{"compound": "Ir3Ru", "space_group": "P4/mmm", "method": "DFT-r2SCAN", "lattice constant a [Å]": 2.705, "c [Å]": 7.665}
{"compound": "Tl2SrO2", "space_group": "R-3m", "system": "nanosheet, 3 layers", "method": "r²SCAN+D3(BJ)", "EA [eV]": 2.94}
{"compound": "(110)-oriented Mo3Ti surface", "space_group": "Fm-3m", "system": "11.0 Å film", "method": "r²SCAN+SOC", "surface formation energy [J m-2]": 2.71}
{"compound": "α-cristobalite GeO2", "system": "point defect Br_{O}, 1 in 16", "method": "DD-r²SCANH", "theoretical energy gap between occupied and unoccupied states [eV]": 3.606, "cell spin magnetic moment [μB]": 1, "maximum local spin moment [μB]": 0.173}
{"compound": "NdPd3S4", "space_group": "Pm-3n", "system": "neutral H interstitial, 32-atom cell", "method": "DFT-r2SCAN", "DOS within ~0.4 eV of EF [states/eV per atom]": 0.361, "near-EF spin polarization [%]": 23.27, "cell spin magnetic moment [μB]": 12.03, "maximum local spin moment [μB]": 2.740}
{"compound": "AuPt3Sr2Si4", "space_group": "P-4m2", "system": "neutral point defect Pt_{Au}, 40-atom cell", "method": "DFT-HSE06", "DOS within ~0.4 eV of EF [states/eV per atom]": 0.348}
{"compound": "HgZn4S2Te3", "space_group": "Cm", "system": "(010) surface, 8.3 Å film", "method": "HISS+SOC", "EA [eV]": 3.36}
{"compound": "(001)-oriented CuPt2 surface", "space_group": "I4/mmm", "system": "5.6 Å film", "method": "DFT-HSE06", "remark": "doubtful: it includes the strain energy of another functional's geometry", "surface formation energy [J m-2]": 2.01}
{"compound": "PdMnNb2", "space_group": "P4/mmm", "method": "DFT-HSE06", "DOS within ~0.4 eV of EF [states/eV per atom]": 0.440}
{"compound": "(100)-oriented CoGe2 surface", "space_group": "C2/m", "system": "3.6 Å film", "method": "DFT-PBEsol", "work function [eV]": 4.10}
{"compound": "CrHfN", "space_group": "P4/nmm", "system": "point defect Ni_{Cr}, 1 in 8", "method": "DFT (LDA)", "remark": "doubtful: it includes the strain energy of another functional's geometry", "energy of substitution [eV]": 1.45}
{"compound": "MoZnInF6", "space_group": "P312", "system": "neutral Mo interstitial, 27-atom cell", "method": "DFT-PBEsol", "remark": "doubtful", "maximum local spin moment [μB]": 2.304}
{"compound": "Y3O", "space_group": "R-3c", "method": "WC", "DOS within ~0.4 eV of EF [states/eV per atom]": 1.089}
{"compound": "(11-20)-oriented Hf2PSe surface", "space_group": "R3m", "system": "5.4 Å film", "method": "DFT-HSE06", "DOS within ~0.2 eV of EF [states/eV per atom]": 0.290}
{"compound": "SrBi2O4", "space_group": "C2/m", "system": "Zr substituting for Bi (site 2 of 2), 1 in 8", "method": "HSE06+D3(BJ)", "remark": "doubtful: a hybrid seldom loses a moment, so this one has probably kept a false state from its start", "theoretical maximum gap around the Fermi energy [eV]": 2.651, "theoretical energy gap between occupied and unoccupied states [eV]": 0.000, "cell spin magnetic moment [μB]": 0.000, "maximum local spin moment [μB]": 0.000}
{"compound": "TiCu2", "system": "(10-10) film, about 7 Å thick, with Co for the outermost Cu", "method": "DFT-PBEsol", "work function [eV]": 4.69}
{"compound": "(001)-oriented CrUO4 surface", "space_group": "P2_1/c", "system": "10.7 Å film", "method": "DFT-HSE06", "theoretical E_gap [eV]": 3.11}
{"compound": "(110)-oriented RuTlCs2F6 surface", "space_group": "Fm-3m", "system": "9.8 Å film", "method": "r²SCAN+D3(BJ)-ATM", "maximum local spin moment [μB]": 0.716}
{"compound": "Bi2CuCs5", "space_group": "R-3m", "method": "DFT-r2SCAN", "volume [Å^3/atom]": 46.9}
{"compound": "CuZn3MnZr", "space_group": "R3m", "method": "DFT (LDA)", "formation energy per atom [eV per atom]": -0.12}
{"compound": "CdBa2P2", "space_group": "Cmc2_1", "method": "DFT-PBEsol", "electron effective mass m* [mₑ]": 0.19}
{"compound": "Ga2Zn2SrBa2", "space_group": "R-3m", "system": "neutral point defect Ba_{Sr}, 28-atom cell", "method": "r²SCAN+rVV10", "DOS within ~0.4 eV of EF [states/eV per atom]": 0.806}
{"compound": "W2Re2SSe7", "space_group": "P1", "method": "DFT-r2SCAN", "DOS within ~0.4 eV of EF [states/eV per atom]": 0.370}
{"compound": "GaMg3", "space_group": "Pmmn", "system": "point defect Sn_{Ga}, 1 in 8", "method": "DFT (LDA)", "remark": "doubtful: it includes the strain energy of another functional's geometry", "energy of substitution [eV]": 0.07}